Simulation summary

InAl3As4 in P-43m, point defect Ir_In, alloy with ordered site occupancies | r2SCAN with HSE06 band edges (remark: spin-orbit coupling matters here, and is left out; less sure for a partly filled d or f shell) | (2+/+) double donor level above the valence band 0.31 eV | (2+/+) double donor level below the conduction band 1.84 eV | (+/0) donor level above the valence band 0.87 eV | (+/0) donor level below the conduction band 1.28 eV | (0/−) acceptor level above the valence band 1.21 eV | (0/−) acceptor level below the conduction band 0.94 eV
V_S–2H complex near the a-SiO2/monolayer MoS2 interface, 1.5 Å from interface 1 in monolayer MoS2 | r2SCAN+rVV10 (remark: one site in one model; this method missed its lab check) | Mo–H bond length in charge state 0 1.686 angstrom | harmonic Mo–H stretching wavenumber in charge state 0 1886 cm^-1 | anharmonic ν(Mo-H), q = 0 1821 cm^-1 | harmonic Mo-D stretch wavenumber at charge state 0 1341 cm^-1 | anharmonic Mo–D stretching-mode wavenumber (q = 0) 1308 cm^-1
hydroxylated bixbyite Y2O3(111) substrate with 3.1 × 10¹⁴ bridging OH groups/cm², surface Y atom (bonded to 5 O, and to O of the adsorbate; 1.5 Å below the adsorbate-free surface's top heavy atom; one of 3 alike) beside the adsorbed product of the step OH* + MeSO3H → O3SMe* + H2O, adsorbed at an areal density of 0.52/nm² | PBEsol ΔSCF on r2SCAN+rVV10 geometries (remark: its lab check passed, but had no case like this; its calibration, in a metal, may not carry over; the product may have lower forms; less sure for a transition metal in a compound) | EB(Y 3d5/2) (adsorbate-free surface E_vac = 0, calibrated to one experimental line) 160.05 eV
MFM capacitor at V = 0 (film: Pca21 ZrO2 (001), both electrodes: IrO2 (100) with O termination), 8 cation planes thick, rutile IrO2 strained to fit the film, single domain, polarization counted from cubic fluorite, polarized from bottom to top, with one O moved from the film's outermost layer into the electrode at the bottom interface, one per 80 Å², neutral cell, planes counted from the interface that the polarization points away from | r2SCAN+rVV10 (remark: not checked against measurements; an electrode reconstructed; the film didn't stay uniform, so its phase and any polarization are only the starting ones) | DOS at the Fermi level in cation layer 1 0.033 per eV per cation | DOS at the Fermi level in cation layer 2 0.0021 per eV per cation | DOS at the Fermi level in cation layer 3 0.00017 per eV per cation | DOS at the Fermi level in cation layer 4 1.5e-05 per eV per cation | DOS at the Fermi level in cation layer 5 1.3e-05 per eV per cation | DOS at the Fermi level in cation layer 6 0.00013 per eV per cation
rutile SnO2 in P42/mnm, Er on Sn's site | DD-RSH-CAM (remark: the carriers may be the host's own; a charge may not be stable; the host's gap may be too wide; this method missed its lab check; 4f levels left out) | (+/0) donor level above the valence band 1.47 eV | (+/0) donor level below the conduction band 2.67 eV
rutile TiO2 in P42/mnm, Cr on Ti's site, net spin 2 μB at charge 0 and 3 μB at charge -1 | r2SCAN + one-dimensional multiphonon theory with HSE06 coupling (remark: depends on the cell's size; depends on where the coupling is taken; such values missed their lab check badly, and real capture can be far faster) | direct multiphonon electron capture cross-section at room temperature, charge state 0 4.3e-17 cm²
aqueous species Ge(C2H4NO2)2(OH)4²⁻, octahedral, singlet, ligand bound by 2 amine N; ligand, in any protonation state: glycinate | B3LYP-D4/C-PCM with 12 explicit outer waters | average bond distance between Ge and the amine N of the ligand 2.104 angstrom | average Ge–O(hydroxide) bond length 1.885 angstrom | number of solute–outer water hydrogen bonds with the solute as donor 2 | hydrogen-bond number NHB (donor: outer waters, acceptor: solute) 10
non-crystalline In–Ga–Zn oxide with [In]:[Ga]:[Zn] = 5:1:6, O atom (bonded to 2 In and 2 Zn; 3.89 Å from the defect) at an O vacancy with one H 3.3 Å away (charge -1; as H on metal; the missing O was bonded to 2 In and 2 Zn; the metals nearest to the vacant site are In at 1.6 Å, Zn at 1.8 Å, Zn at 2.0 Å, Zn at 2.3 Å and Zn at 3.6 Å) | LAK on r2SCAN geometries (remark: such values missed their lab check; a learned potential made the glass; it may ionize in a larger cell; metals trap two of the electrons, and in HSE06 such forms are almost never as stable as charge +1) | ¹⁷O QCC (C_Q) -1.87 MHz
Ni2Al3 in P-3m1, Ga migration by the vacancy mechanism, on Al's site, paired with a vacancy of Al | r²SCAN | Bader charge of Ga in the lowest-energy configuration -0.03 e | magnetic moment of Ga in the lowest-energy state 0 μ_B | ΔV_rel (ground state) -5.1 Å^3 | d_min(Ga-Ni) in the lowest-energy configuration 2.42 angstrom | d_min(Ga-Al) in the lowest-energy configuration 2.70 angstrom
amorphous In-Ga-Zn oxide (In:Ga:Zn = 3:1:1), O atom (bonded to 2 In and 2 Ga; 3.63 Å from the defect) at interstitial H (charge -1; as H on metal; nearest metals In at 1.8 Å, In at 2.0 Å, Ga at 3.2 Å, Zn at 3.3 Å and Ga at 3.5 Å) | LAK on r2SCAN geometries (remark: such values missed their lab check; a learned potential made the glass; usually not the lowest form at this charge) | ¹⁷O QCC (C_Q) 1.60 MHz
alpha-Al2O3 in R-3c, C on Al's site, net spin 2 μB at charge +3 and 1 μB at charge +2 | DD-r2SCAN (remark: such values missed their lab check) | emission linewidth at 0 K for electron capture by the +3 charge state 0.79 eV
pristine (111) facet of Ir, ordered monolayer of the phosphonic acid C18H39O3P (R-PO(OH)2 → RPO3H* + ½ H2, R = octadecyl), areal density 4.49 nm⁻², 2-molecule supercell | r2SCAN+rVV10 on rev-vdW-DF2 geometries (remark: not checked against measurements; a thicker slab probably binds a little more strongly; a proton has passed between the heads, so the equation gives their average form) | reaction energy per molecule relative to the uncoated surface and gas-phase molecules (negative = favorable) -2.83 eV
amorphous InGaZnO4 with a surface OH density of 6.9 nm⁻², O atom (in C6H15O3Ti; bonded to H and Ti; accepting an H bond from O) of the adsorbed product of the step O-Ti(OiPr)3* + H2O → O-Ti(OH)(OiPr)2* + iPrOH (earlier: Ti(OiPr)4 binds at O-H and loses OiPr as iPrOH), adsorbed at an areal density of 0.86/nm² | PBEsol ΔSCF on r2SCAN+rVV10 geometries (remark: not checked against measurements; one small patch, and a learned potential made the glass; the surface is metastable, as it has a lower form; the product may have lower forms) | O 1s binding energy shift relative to O bonded to 2 H in gas-phase H2O -4.05 eV
bare Pt(111), ordered monolayer of the amine C12H27N (R-NH2 → RNH2*, R = dodecyl), 3.75 molecules per nm², 1 per cell | rev-vdW-DF2 (remark: not checked against measurements) | reaction energy per molecule relative to the uncoated surface and gas-phase molecules (negative = favorable) -2.07 eV | monolayer formation energy per unit area from the uncoated surface and the gas (negative if favourable) -7.7 eV/nm² | work function of the bare surface 5.99 eV
α-arsenic triselenide, point defect Sc_As, 4e Wyckoff site, 3 Se neighbours, mean distance 2.42 Å | DD-RSH-CAM (remark: less sure for a partly filled d or f shell) | (2+/0) transition level above the valence band 0.33 eV | (2+/0) transition level below the conduction band 1.83 eV | (0/−) acceptor level above the valence band 1.92 eV | (0/−) acceptor level below the conduction band 0.23 eV
a 6-atom Fe cluster on TiN(111), with a full layer of O in the places of the next N, lowest form found, unreacted with the surface | RPBE (remark: the same calculation in r2SCAN+rVV10 missed its lab check; a larger cell may hold a lower, longer shape; an idealized termination) | energy to remove one atom from the cluster as an isolated adatom 1.06 eV